C16H4Br4N4 in P-1 was studied in r²SCAN+D3(BJ), where its volume equals 13.5 Å³ per atom.
mercury(II) sulfide in R3m, no. 160 (with the lattice vectors of CdS) was studied in r2SCAN, where its mean nearest-neighbour (NN) spacing equals 2.544 Å and its Hg-site bond length averaged over the 4 nearest neighbours equals 2.545 Å.
Within mBEEF, Pb3Hg2Se5 in R-3m is found to have a DOS within ~0.2 eV of EF of 0.062 states/eV per atom.
Within r2SCAN, Rb2SiH6 in Fm-3m, no. 225 (ε_biax = -2% in the (111) plane) is found to have an electron band mass of 0.44 mₑ.
SrB2S4 in R-3, no. 148 was studied in DSH, where its theoretical minimum vertical band gap equals 4.845 eV.
Within RPA@r²SCAN, CO2 in Fm-3m is found to have a structural energy difference relative to the Pa-3 form of 3797 meV/atom.
Within HSE06, Cs5AuO2Te in P4/mmm, no. 123 (uniaxially strained by +1.5% along [001]) is found to have a lattice parameter a of 5.974 Å, a length of lattice vector c of 9.998 Å, a density of 4.753 g/cm^3, a mean nearest-neighbour (NN) spacing of 2.782 Å, a min. Te–1NN distance of 4.006 Å and a maximum first-shell Te–neighbour separation r_max of 4.224 Å.
Within r2SCAN, Zn2GaMg in Pmma (-1% uniaxial strain along [001]) is found to have a maximum first-shell Mg–neighbour separation r_max of 3.069 Å and an avg. transverse strain εT of 0.285 %.
tripotassium hexafluoroaluminate in Fm-3m, no. 225 (Fm-3m starting geometry) was studied in evGW0@r²SCAN, where its theoretical band gap equals 11.13 eV.
SrCuO2 in Cmcm, no. 63 was studied in HISS, where its volume equals 13.7 Å³ per atom.
Within r2SCAN, Pb3Si13 in R3m, no. 160 is found to have a DOS within ~0.4 eV of EF of 0.127 states/eV per atom.
La3Ag2NiGa2Sn in Imm2, no. 44 was studied in r2SCAN, where its DOS within ~0.4 eV of EF equals 0.619 states/eV per atom and its energy difference ΔE with respect to the Amm2 ordered configuration equals 3.518 meV/atom.
Ti4Co3IrP4 in P-43m was studied in r2SCAN, where its E_form equals -1.03 eV atom⁻¹.
Within r2SCAN, Ga3B3As4Sb2 in P3m1, no. 156 (ε_biax = -2.4% in the (0001) plane) is found to have a volume of 19.2 Å³ per atom.
VPd3 in Fmmm, no. 69 was studied in WC, where its DOS within ~0.4 eV of EF equals 0.838 states/eV per atom and its max. atomic spin moment ms equals 0.837 μB.
Within TM, Mo4Cr3WMn4Si4 in P-43m, no. 215 is found to have a DOS within ~0.4 eV of EF of 0.917 states/eV per atom.
Experimentally, unstrained SiO2 (keatite, tetragonal, P41212) has a = 7.456, c = 8.604 Å. Experimentally, unstrained SiO2 (γ-tridymite (orthorhombic)) has a density of 2.26 g/cm³ (293 K). keatite (SiO2) in P43212 (+1.5% uniaxial strain along [001]) was studied in PBEsol, where its lattice parameter a equals 7.510 Å, its length of lattice vector c equals 9.230 Å, its density equals 2.300 g/cm^3, its mean nearest-neighbour (NN) spacing equals 1.616 Å, its min. O–1NN distance equals 1.612 Å and its maximum first-shell O–neighbour separation r_max equals 1.624 Å.
Within HSE06, GaSnBi in I4mm (+1% biaxial strain in the (100) plane) (remark: doubtful) is found to have an energy relative to the unstrained structure of 1.372 meV/atom.
Within PBEsol, Rh5Co in P-3m1, no. 164 (+1% (0001) biaxial strain, out-of-plane dimension fixed) is found to have a mean nearest-neighbour (NN) spacing of 2.618 Å, a min. Rh–1NN distance of 2.561 Å and a maximum first-shell Rh–neighbour separation r_max of 2.697 Å.
Pb5Sn2Se7 in Immm, no. 71 (ordering with Immm symmetry, 48% of pairs unlike) was studied in HSE06, where its theoretical minimum vertical band gap equals 0.357 eV.
Ru4PtNi in Cm, no. 8 (ordering with Cm symmetry, 38% of pairs unlike) was studied in r2SCAN, where its volume equals 13.4 Å³ per atom.
Within TASK, 1T-niobium(IV) telluride (-2.4% [11-20] uniaxial strain, lateral dimensions fixed) is found to have a DOS within ~0.2 eV of EF of 0.574 states/eV per atom and a ⟨vF⟩ of 5.000 10⁵ m/s.
Within r2SCAN, CoPt4Ge3 in I4/mmm is found to have a volume of 15.2 Å³ per atom.
Within GAM, Hf2Pd3Au4 in C2/m, no. 12 (uniaxially strained by +0.8% along [010]) is found to have a volume of 17.8 Å³ per atom.